DFT results

- reaction Ru(chd)(CO)* → Ru(chd)* + CO* on Ru(10-15), chd: 1,3-cyclohexadiene: harmonic transition-state theory on RPBE//rev-vdW-DF2 base-10 logarithm of the forward reaction rate constant in s⁻¹ at 200 °C 13.0, base-10 logarithm of the forward reaction rate constant in s⁻¹ at 300 °C 13.1, base-10 logarithm of the forward reaction rate constant in s⁻¹ at 400 °C 13.1, log10 of the reverse reaction rate per site in s⁻¹ at unit coverages and 300 °C 11.7
- H interstitial in amorphous In-Ga-Zn-O (In:Ga:Zn = 2:3:1), Ga–H configuration (1.53 Å), 2.55 Å between H and the closest O, charge state q = -1: DFT (r2SCAN) (remark: a learned potential made the glass; this method's wavenumbers just missed their lab check) largest harmonic wavenumber of the hydrogen vibrations 2031 1/cm, net atomic charge of H from Bader analysis -0.36 e
- clean Ge(001) 2×1, reaction AsH3(g) → AsH2* + H* (dissociative adsorption; AsH2 goes to the Ge atom and H to the Sn atom) at neighbouring atoms of two dimers in one row (bare Ge and bare Sn), slab model with a 2.56 nm² lateral cell: r2SCAN+rVV10 d(As–Ge) at the TS (bond formed) 2.45 Å, d(H–Sn) at the TS (bond formed) 1.97 Å, transition-state interatomic distance of the As–H bond broken in the reaction 1.88 Å, lower bound on the imaginary vibrational wavenumber of the transition state 731 1/cm
- an O vacancy near the interface of Al2O3 on Al0.25Ga0.75N(0001), 2.7 Å into the amorphous Al2O3 from interface 1, the Ga face, (0001), of Al0.25Ga0.75N against Al2O3, at a site bonded to 4 Al: hybrid DFT (HSE06) (remark: one site in one model) net spin moment, q = +2 0.00 μB, closest Al–Al distance across the vacancy at charge +2 2.68 Å
- gas-phase dissociative ionization e⁻ + AlCpCl → AlCl + Cp⁺ + 2 e⁻: r2SCAN-D4//ωB97X-D3(BJ) (remark: not checked against measurements) 0 K thermochemical limit for the reaction 10.02 eV
- monoclinic HfO2(001) (aminated, bridging NH2: 3.8 nm⁻², bridging OH: 3.8 nm⁻²), (dimethylamino)trimethylsilane adsorbed, 10 Pa gas pressure, 1.06 nm² cell: transition-state theory on HSE06-D3(BJ)//r2SCAN+rVV10 (remark: not checked against measurements; the slab has a lower form) log10(θ) at adsorption-desorption equilibrium for the intact molecule, 250 °C, reactions ignored -5.9
- monoclinic Cu-Al compound CuAl (C2/m, #12), nickel on the copper site, Cu(4i) site with dNN = 2.49 Å (to Al), cell angle β = 125°: DFT (r2SCAN) relaxation volume in a 240-site supercell -2.2 Å3, d_min(defect–Al) 2.43 Å, distance of the Ni defect atom from the centre of its site 0.07 Å, QTAIM charge of the Ni defect atom -2.08 e
- rutile GeO2 (P42/mnm, #136), boron on the oxygen site: DD-RSH-CAM highest stable charge q 5 e, lowest thermodynamically stable charge state -1 e
- an isolated pair of neutral Sr and Pb atoms, lowest electronic state found, spin-unrestricted: scalar-relativistic r2SCAN (remark: spin-contaminated, so the true ground state's may differ) number of excess majority-spin electrons at a distance of 0.5 Å 4, number of excess majority-spin electrons at a distance of 2.4 Å 2, number of excess majority-spin electrons at a distance of 2.6 Å 2, number of excess majority-spin electrons at a distance of 2.8 Å 2
- MnP-type NiSi (Pnma, #62): DFT (r2SCAN) (remark: not checked against measurements) a-axis Drude plasma energy squared 33.3 eV², b-axis Drude plasma energy squared 30.4 eV², square of the intraband plasma energy along the c axis 24.7 eV²
- amorphous SiO2 with a surface OH density of 4.1 nm⁻², surface O atom (bonded to H and Si, and to Zr of the adsorbate; donating an H bond to O; 1.3 Å below the adsorbate-free surface's top heavy atom; one of 2 alike) beside intact adsorbed ZrCl4, adsorbate coverage of 0.69 per nm²: r2SCAN+rVV10 (remark: one small patch, and a learned potential made the glass; the surface is metastable, as it has a lower form) bond distance R(O–H) 0.97 Å, bond distance R(O–Si) 1.66 Å, interatomic distance of the O-Zr bond (substrate to adsorbate) 2.38 Å, H···O hydrogen-bond length (as donor) 1.99 Å
- pseudomorphic Os on bare Ta-terminated theta-TaN(0001): rev-vdW-DF2 (remark: the same calculation in r2SCAN+rVV10 missed its lab check on wetting) wetting energy per atom for monolayer 1 (relative to unstrained bulk metal, negative if wetting is favorable) -0.07 eV, formation energy per atom of monolayer 2 relative to the unstrained bulk metal 0.54 eV, formation energy per atom of monolayer 3 relative to the unstrained bulk metal 0.20 eV, difference in surface energy between the 1 ML-covered and clean substrate, film atoms referenced to the bulk metal -0.14 J/m², mean adatom binding energy in the first ML, gas-phase atom reference (positive = bound) 8.78 eV